Q: What does LAK on r²SCAN geometries give for an O atom (bonded to 1 In and 3 Ga; 2.81 Å from the defect) at an O vacancy (charge 0; the missing O was bonded to 1 In, 1 Ga and 1 Zn; nearest metals Ga at 1.8 Å, In at 2.1 Å, Zn at 2.4 Å, Ga at 2.8 Å and Ga at 3.2 Å) in glassy InGaZnO₄ (remark: such values missed their lab check; a learned potential made the glass; it may ionize in a larger cell)?
A: The nuclear quadrupole coupling constant C_Q of ¹⁷O is 2.72 MHz.